Computed values

CePuN2 [R-3m] by r²SCAN => ΔH$_{f}$ -1.65 eV per atom
Y8MgNi2Al [Imm2] by r²SCAN => ΔH$_{f}$ -0.25 eV per atom
Fr$_{2}$RbTaTe$_{4}$ [I$\bar{4}$2m] by r²SCAN+rVV10 => ΔH$_{f}$ -0.93 eV per atom
PtAuSn4 [P4/mmm] by r²SCAN => ΔH$_{f}$ -0.23 eV per atom